DFT results

## strontium calcium selenide (Sr₃CaSe₄) (P4/mmm)
r2SCAN+rVV10 results
atomic volume: 29 Å3/atom

## magnesium indium silicide (Mg₅In₂Si₂) (Cmce)
r2SCAN results
atomic volume: 21 Å3/atom

## AuRh(SO4)2 (C2/m)
r2SCAN results
atomic volume: 14 Å3/atom

## intermetallic Sc₂Co₃Cu (R3̄m)
r2SCAN results
atomic volume: 14 Å3/atom

## intermetallic Nb₇Ga₃ (C2/m)
r2SCAN results
atomic volume: 17 Å3/atom

## cesium lead neptunium oxide (Cs₄PbNp₃O₁₂) (Im3̄m)
r2SCAN+U results
atomic volume: 17 Å3/atom

## alluaudite-type Na₃In₂(PO₄)₃
r2SCAN results
atomic volume: 12 Å3/atom

## intermetallic Mg₆In₅Ga (Cmmm)
r2SCAN results
atomic volume: 22 Å3/atom